DFT results

## tetragonal Mg3NiPt2Sn3 in I-4m2
DFT (LDA) results
density ρ: 8.39 g/cm^3
D(EF): 0.44 per eV per atom

## TmSF in P63/mmc
DFT (r2SCAN) results
density ρ: 6.51 g/cm^3
decomposition energy (negative if stable): 26 meV per atom

## tetragonal Li2CaGe2 in I4/mmm
r²SCAN+rVV10 results
density ρ: 3.34 g/cm^3
atomization energy per atom: 3.23 eV atom⁻¹
D(EF): 0.256 per eV per atom

## tetragonal Zr2Zn in I4/mmm
DFT (r2SCAN) results
density ρ: 6.72 g/cm^3
decomposition energy (negative if stable): 18 meV per atom
atomization energy per atom: 4.48 eV atom⁻¹
D(EF): 0.94 per eV per atom

## trigonal KGeIO6 in P312
DFT (r2SCAN) results
density ρ: 4.20 g/cm^3
decomposition energy (negative if stable): 6 meV per atom
atomization energy per atom: 3.71 eV atom⁻¹

## Sc2PdPt in Amm2
DFT (r2SCAN) results
density ρ: 8.75 g/cm^3
decomposition energy (negative if stable): 44 meV per atom
atomization energy per atom: 5.55 eV atom⁻¹
D(EF): 0.66 per eV per atom

## orthorhombic Cs2PdSe2 in Immm
r²SCAN+rVV10 results
density ρ: 5.55 g/cm^3
decomposition energy (negative if stable): -35 meV per atom
atomization energy per atom: 3.36 eV atom⁻¹

## Na2LiTbCl6 in R3
DFT (PBEsol) results
density ρ: 2.91 g/cm^3

## trigonal Li2BiSe2Br in P-3m1
DFT (PBEsol) results
density ρ: 5.66 g/cm^3

## tetragonal Lu2O2(SO4) in I-42m
r²SCAN+rVV10 results
density ρ: 7.40 g/cm^3
decomposition energy (negative if stable): 59 meV per atom
atomization energy per atom: 6.16 eV atom⁻¹

## MAX-phase Ti2GaN
r²SCAN+rVV10 results
density ρ: 5.82 g/cm^3
decomposition energy (negative if stable): -39 meV per atom
atomization energy per atom: 5.79 eV atom⁻¹
D(EF): 0.40 per eV per atom
experimental value: density 5.75 g/cm³ (hexagonal, calculated from lattice parameters)

## rhombohedral ThPaC2 in R-3m
DFT (r2SCAN) results
density ρ: 11.34 g/cm^3
decomposition energy (negative if stable): -7 meV per atom
atomization energy per atom: 7.39 eV atom⁻¹
D(EF): 0.62 per eV per atom